DFT results

When a complex of a substitutional P impurity at the Si site and a Si vacancy (P_Si–V_Si) in zinc-blende Si0.5Ge0.5 (ordered alloy, total magnetic moment 2 μB for q = -1 and 1 μB for q = -2) is calculated with DD-r2SCAN + one-dimensional multiphonon theory with HSE06 coupling (remark: the same atoms are lower as another defect; the spin is unsure; from an extrapolated curve; other routes probably dominate; such values missed their lab check badly, and real capture can be far faster), the direct multiphonon capture cross-section at 300 K (hole capture at charge -2) is 1.7e-23 cm². We ran HSE06 + one-dimensional multiphonon theory on a substitutional Os impurity at the Cd site (Os_Cd) in sphalerite-type cadmium telluride (spin state with total moment 2 μB for defect charge 0 and 3 μB for defect charge -1) (remark: the spin is unsure; a lower electronic state was found; such values missed their lab check badly, and real capture can be far faster) and found that its direct multiphonon capture cross-section at 300 K (electron capture at charge 0) is 3.9e-16 cm², its direct multiphonon capture cross-section at 150 K (electron capture at charge 0) is 7.1e-16 cm², its direct multiphonon capture cross-section at 450 K (electron capture at charge 0) is 2.7e-16 cm², its direct multiphonon capture coefficient at 300 K (electron capture at charge 0) is 1.5e-08 cm³/s and its activation energy of the capture cross-section near 300 K (electron capture at charge 0) is -0.02 eV. When a complex of a substitutional S impurity at the O site and an O vacancy (S_O–V_O) in monoclinic gallium(III) oxide (O sites: CN = 3 to Ga, d_avg = 1.91 Å, and CN = 3 to Ga, d_avg = 1.91 Å, M = 1 μB (q = +1), 0 μB (q = 0), metastable at q = 0) is calculated with HSE06 + one-dimensional multiphonon theory (remark: one charge is never the lowest (negative U); near or past the s-wave limit, so it only shows fast capture; such values missed their lab check badly, and real capture can be far faster), the direct multiphonon capture cross-section at 300 K (electron capture at charge +1) is 4.1e-12 cm², the direct multiphonon capture cross-section at 150 K (electron capture at charge +1) is 8.9e-12 cm², the direct multiphonon capture cross-section at 450 K (electron capture at charge +1) is 2.4e-12 cm², the direct multiphonon capture coefficient at 300 K (electron capture at charge +1) is 9.1e-05 cm³/s and the activation energy of the capture cross-section near 300 K (electron capture at charge +1) is -0.03 eV. When a substitutional Pb impurity at the Zn site (Pb_Zn) in zinc-blende ZnSe (spin state with total moment 0 μB for defect charge +2 and 1 μB for defect charge +1) is calculated with HISS + one-dimensional multiphonon theory with HSE06 coupling (remark: other routes probably dominate; such values missed their lab check badly, and real capture can be far faster), the direct multiphonon capture cross-section at 300 K (hole capture at charge +1) is 5.5e-21 cm². We ran HSE06 + one-dimensional multiphonon theory on a complex of a substitutional S atom and a substitutional Sn atom (S_Ge–Sn_Ge) in diamond-cubic germanium (spin state with total moment 0 μB for defect charge +2 and 1 μB for defect charge +1) (remark: other routes probably dominate; such values missed their lab check badly, and real capture can be far faster) and found that its direct multiphonon capture cross-section at 300 K (hole capture at charge +1) is 6.1e-22 cm², its direct multiphonon capture cross-section at 150 K (hole capture at charge +1) is 1.2e-24 cm², its direct multiphonon capture cross-section at 450 K (hole capture at charge +1) is 1.7e-20 cm², its direct multiphonon capture coefficient at 300 K (hole capture at charge +1) is 1.1e-14 cm³/s and its activation energy of the capture cross-section near 300 K (hole capture at charge +1) is 0.23 eV. We ran DD-r2SCAN + one-dimensional multiphonon theory with HSE06 coupling on a substitutional Ge impurity at the La site (Ge_La) in hexagonal lanthana (space group P-3m1) (spin state with total moment 0 μB for defect charge -1 and 1 μB for defect charge -2) (remark: one charge is never the lowest (negative U); one vibration describes it poorly; from an extrapolated curve; such values missed their lab check badly, and real capture can be far faster) and found that its direct multiphonon capture cross-section at 300 K (electron capture at charge -1) is 4.4e-22 cm². When a substitutional Ni impurity at the Ga site (Ni_Ga) in 3C-gallium phosphide (spin state with total moment 3 μB for defect charge 0 and 2 μB for defect charge -1) is calculated with HISS + one-dimensional multiphonon theory with HSE06 coupling (remark: the carrier changes its orbital on the way; a real capture probably passes through an excited state; from an extrapolated curve; such values missed their lab check badly, and real capture can be far faster), the direct multiphonon capture cross-section at 300 K (hole capture at charge -1) is 5.3e-14 cm². We ran HSE06 + one-dimensional multiphonon theory on a complex of a substitutional P impurity at the N site and a F interstitial (P_N–F_i) in wurtzite gallium nitride (space group P63mc) (spin state with total moment 1 μB for defect charge 0 and 0 μB for defect charge -1) (remark: one charge is never the lowest (negative U); such values missed their lab check badly, and real capture can be far faster) and found that its direct multiphonon capture cross-section at 300 K (electron capture at charge 0) is 2.2e-18 cm², its direct multiphonon capture cross-section at 150 K (electron capture at charge 0) is 6.4e-19 cm², its direct multiphonon capture cross-section at 450 K (electron capture at charge 0) is 6.2e-18 cm², its direct multiphonon capture coefficient at 300 K (electron capture at charge 0) is 5.8e-11 cm³/s and its activation energy of the capture cross-section near 300 K (electron capture at charge 0) is 0.06 eV. We ran DD-r2SCAN + one-dimensional multiphonon theory with HSE06 coupling on a complex of a substitutional F impurity at the C site and a C vacancy (F_C–V_C) in 4H-silicon carbide (space group P63mc) (one C(h) and one C(k) site, total magnetic moment 0 μB in charge state +1 and 1 μB in charge state 0, metastable configuration for charge 0) (remark: it has rearranged away from the named sites; from an extrapolated curve; such values missed their lab check badly, and real capture can be far faster) and found that its direct multiphonon capture cross-section at 300 K (electron capture at charge +1) is 1.6e-15 cm². When a Ti vacancy (V_Ti) in rutile titanium dioxide (space group P42/mnm) (spin state with total moment 1 μB for defect charge -3 and 0 μB for defect charge -4) is calculated with HISS + one-dimensional multiphonon theory with HSE06 coupling (remark: one charge is never the lowest (negative U); depends on the cell's size; such values missed their lab check badly, and real capture can be far faster), the direct multiphonon capture cross-section at 300 K (electron capture at charge -3) is 1.8e-20 cm². When a substitutional Mn impurity at the Al site (Mn_Al) in rhombohedral perovskite LAO (spin state with total moment 4 μB for defect charge 0 and 5 μB for defect charge -1) is calculated with HSE06 + one-dimensional multiphonon theory (remark: from an extrapolated curve; depends on where the coupling is taken; such values missed their lab check badly, and real capture can be far faster), the direct multiphonon capture cross-section at 300 K (electron capture at charge 0) is 1.9e-16 cm², the direct multiphonon capture cross-section at 150 K (electron capture at charge 0) is 2.2e-16 cm², the direct multiphonon capture cross-section at 450 K (electron capture at charge 0) is 1.8e-16 cm², the direct multiphonon capture coefficient at 300 K (electron capture at charge 0) is 3e-09 cm³/s and the activation energy of the capture cross-section near 300 K (electron capture at charge 0) is 0.00 eV. We ran r2SCAN + one-dimensional multiphonon theory with HSE06 coupling on Lu on Hf's site next to Lu on Hf's site in monoclinic HfO2 (space group P21/c) (net spin 1 μB at charge -1 and 0 μB at charge -2, in a metastable form at charge -1) (remark: one charge is never the lowest (negative U); the pair isn't bound at some charges; the host also self-traps holes; from an extrapolated curve; near or past the s-wave limit, so it only shows fast capture; such values missed their lab check badly, and real capture can be far faster) and found that its direct multiphonon capture cross-section at 300 K (hole capture at charge -2) is 4.9e-13 cm². We ran HISS + one-dimensional multiphonon theory with HSE06 coupling on Ta on Hf's site next to interstitial H in HfZrO4 (space group Pc) (net spin 0 μB at charge -2 and 1 μB at charge -3) (remark: such values missed their lab check badly, and real capture can be far faster) and found that its direct multiphonon capture cross-section at 300 K (electron capture at charge -2) is 1.6e-18 cm². When a substitutional Hg impurity at the Sn site (Hg_Sn) in rutile tin dioxide (spin state with total moment 2 μB for defect charge 0 and 1 μB for defect charge -1) is calculated with HISS + one-dimensional multiphonon theory with HSE06 coupling (remark: from an extrapolated curve; depends on where the coupling is taken; such values missed their lab check badly, and real capture can be far faster), the direct multiphonon capture cross-section at 300 K (electron capture at charge 0) is 3.6e-19 cm². When a substitutional Zn impurity at the Ti site (Zn_Ti) in tetragonal STO (space group I4/mcm) (spin state with total moment 1 μB for defect charge -1 and 0 μB for defect charge -2) is calculated with HISS + one-dimensional multiphonon theory with HSE06 coupling (remark: one charge is never the lowest (negative U); depends on the cell's size; may include a distortion of the host itself; other routes probably dominate; such values missed their lab check badly, and real capture can be far faster), the direct multiphonon capture cross-section at 300 K (hole capture at charge -2) is 3.4e-15 cm². When a complex of a substitutional O impurity at the N site and a N vacancy (O_N–V_N) in beta-silicon nitride (space group P63/m) (N sites: CN = 3 to Si, d_avg = 1.73 Å, and CN = 3 to Si, d_avg = 1.74 Å, M = 0 μB (q = +2), 1 μB (q = +1), metastable at q = +2) is calculated with HSE06 + one-dimensional multiphonon theory (remark: one charge is never the lowest (negative U); the pair isn't bound at some charges; other routes probably dominate; depends on where the coupling is taken; such values missed their lab check badly, and real capture can be far faster), the direct multiphonon capture cross-section at 300 K (hole capture at charge +1) is 8e-21 cm², the direct multiphonon capture cross-section at 150 K (hole capture at charge +1) is 5.4e-22 cm², the direct multiphonon capture cross-section at 450 K (hole capture at charge +1) is 2.9e-20 cm², the direct multiphonon capture coefficient at 300 K (hole capture at charge +1) is 9.3e-14 cm³/s and the activation energy of the capture cross-section near 300 K (hole capture at charge +1) is 0.09 eV. When a complex of a substitutional Hf impurity at the Al site and a H interstitial (Hf_Al–H_i) in sapphire (aluminum oxide) (spin state with total moment 0 μB for defect charge 0 and 1 μB for defect charge -1) is calculated with r2SCAN + one-dimensional multiphonon theory with HSE06 coupling (remark: such values missed their lab check badly, and real capture can be far faster), the direct multiphonon capture cross-section at 300 K (electron capture at charge 0) is 1.7e-17 cm². We ran DD-r2SCAN + one-dimensional multiphonon theory with HSE06 coupling on C on Al's site in wurtzite AlN (space group P63mc) (net spin 0 μB at charge -1 and 1 μB at charge -2, in a metastable form at charge -1) (remark: it has rearranged away from the named sites; one charge is never the lowest (negative U); one vibration describes it poorly; such values missed their lab check badly, and real capture can be far faster) and found that its direct multiphonon capture cross-section at 300 K (electron capture at charge -1) is 7.6e-24 cm². When a substitutional Cr impurity at the Al site (Cr_Al) in B3 aluminum arsenide (spin state with total moment 2 μB for defect charge +1 and 3 μB for defect charge 0) is calculated with r2SCAN + one-dimensional multiphonon theory with HSE06 coupling (remark: may be a broken-symmetry spin state; from an extrapolated curve; such values missed their lab check badly, and real capture can be far faster), the direct multiphonon capture cross-section at 300 K (hole capture at charge 0) is 2e-15 cm². We ran HSE06 + one-dimensional multiphonon theory on a complex of a substitutional C impurity at the O site and a K interstitial (C_O–K_i) in alpha-quartz silica (spin state with total moment 1 μB for defect charge 0 and 0 μB for defect charge -1) (remark: other routes probably dominate; such values missed their lab check badly, and real capture can be far faster) and found that its direct multiphonon capture cross-section at 300 K (electron capture at charge 0) is 1.3e-24 cm², its direct multiphonon capture cross-section at 450 K (electron capture at charge 0) is 7.3e-24 cm², its direct multiphonon capture coefficient at 300 K (electron capture at charge 0) is 2.2e-17 cm³/s and its activation energy of the capture cross-section near 300 K (electron capture at charge 0) is 0.08 eV. We ran HISS + one-dimensional multiphonon theory with HSE06 coupling on Co on Hf's site in HfSiO4 (space group I41/amd) (net spin 5 μB at charge 0 and 4 μB at charge -1) (remark: the carrier moves to other atoms on the way, and a lower barrier may exist; near or past the s-wave limit, so it only shows fast capture; such values missed their lab check badly, and real capture can be far faster) and found that its direct multiphonon capture cross-section at 300 K (hole capture at charge -1) is 2.7e-14 cm². We ran HSE06 + one-dimensional multiphonon theory on a substitutional Cr impurity at the B site (Cr_B) in cubic boron arsenide (space group F-43m) (spin state with total moment 3 μB for defect charge 0 and 4 μB for defect charge -1) (remark: the carrier changes its orbital on the way; from an extrapolated curve; other routes probably dominate; such values missed their lab check badly, and real capture can be far faster) and found that its direct multiphonon capture cross-section at 300 K (electron capture at charge 0) is 5.4e-21 cm², its direct multiphonon capture cross-section at 150 K (electron capture at charge 0) is 2.2e-24 cm², its direct multiphonon capture cross-section at 450 K (electron capture at charge 0) is 3.1e-19 cm², its direct multiphonon capture coefficient at 300 K (electron capture at charge 0) is 1.1e-13 cm³/s and its activation energy of the capture cross-section near 300 K (electron capture at charge 0) is 0.28 eV. We ran HISS + one-dimensional multiphonon theory with HSE06 coupling on a substitutional Pd impurity at the Zr site (Pd_Zr) in monoclinic zirconium dioxide (net spin moment: 1 μB for charge -1, 0 μB for charge -2, metastable defect configuration for charge -1) (remark: the carrier changes its orbital on the way; the host also self-traps holes; from an extrapolated curve; other routes probably dominate; such values missed their lab check badly, and real capture can be far faster) and found that its direct multiphonon capture cross-section at 300 K (hole capture at charge -2) is 1.3e-18 cm². When a substitutional Nb impurity at the Ga site (Nb_Ga) in zinc-blende gallium arsenide (spin state with total moment 1 μB for defect charge +1 and 2 μB for defect charge 0) is calculated with DD-r2SCAN + one-dimensional multiphonon theory with HSE06 coupling (remark: other routes probably dominate; such values missed their lab check badly, and real capture can be far faster), the direct multiphonon capture cross-section at 300 K (hole capture at charge 0) is 2.4e-18 cm². When a substitutional Pd impurity at the In site (Pd_In) in bixbyite indium(III) oxide (at the In site with 6 O neighbors (average distance 2.18 Å), spin moment 0 μB in the +1 charge state and 1 μB in the 0 charge state) is calculated with DD-r2SCAN + one-dimensional multiphonon theory with HSE06 coupling (remark: the host also self-traps holes; such values missed their lab check badly, and real capture can be far faster), the direct multiphonon capture cross-section at 300 K (hole capture at charge 0) is 4.3e-20 cm². When a substitutional Os impurity at the Zn site (Os_Zn) in B4 zinc oxide (net spin moment: 2 μB for charge +2, 3 μB for charge +1, metastable defect configuration for charge +2) is calculated with HISS + one-dimensional multiphonon theory with HSE06 coupling (remark: a lower electronic state was found; the spin is unsure; such values missed their lab check badly, and real capture can be far faster), the direct multiphonon capture cross-section at 300 K (hole capture at charge +1) is 1.3e-23 cm². We ran DD-r2SCAN + one-dimensional multiphonon theory with HSE06 coupling on As on Si's site next to interstitial Cl in diamond cubic Si (space group Fd-3m) (net spin 1 μB at charge +1 and 0 μB at charge 0, in a metastable form at charge +1) (remark: it has rearranged away from the named sites; one charge is never the lowest (negative U); such values missed their lab check badly, and real capture can be far faster) and found that its direct multiphonon capture cross-section at 300 K (hole capture at charge 0) is 5e-15 cm². When a complex of a substitutional N impurity at the O site and a substitutional Sn impurity at the In site (N_O–Sn_In) in IGZO (InGaZnO4) (space group P2/m) (ordered cation arrangement, In site coordinated by 6 O (mean bond 2.19 Å), O site coordinated by 1 Ga + 3 In (mean bond 2.15 Å), magnetization 1 μB in the +1 charge state and 0 μB in the 0 charge state) is calculated with DD-r2SCAN + one-dimensional multiphonon theory with HSE06 coupling (remark: the pair isn't bound at some charges; other routes probably dominate; such values missed their lab check badly, and real capture can be far faster), the direct multiphonon capture cross-section at 300 K (electron capture at charge +1) is 3.8e-21 cm². When a substitutional Cu impurity at the Mg site (Cu_Mg) in periclase (magnesium oxide) (spin state with total moment 2 μB for defect charge +1 and 1 μB for defect charge 0) is calculated with DD-r2SCAN + one-dimensional multiphonon theory with HSE06 coupling (remark: other routes probably dominate; such values missed their lab check badly, and real capture can be far faster), the direct multiphonon capture cross-section at 300 K (hole capture at charge 0) is 6.6e-21 cm². We ran HISS + one-dimensional multiphonon theory with HSE06 coupling on a substitutional Cl impurity at the O site (Cl_O) in bixbyite yttria (spin state with total moment 1 μB for defect charge 0 and 2 μB for defect charge -1) (remark: such values missed their lab check badly, and real capture can be far faster) and found that its direct multiphonon capture cross-section at 300 K (electron capture at charge 0) is 9.7e-16 cm². We ran r2SCAN + one-dimensional multiphonon theory with HSE06 coupling on Ni on B's site in BN (space group F-43m) (net spin 2 μB at charge -1 and 1 μB at charge -2) (remark: such values missed their lab check badly, and real capture can be far faster) and found that its direct multiphonon capture cross-section at 300 K (electron capture at charge -1) is 1.3e-17 cm².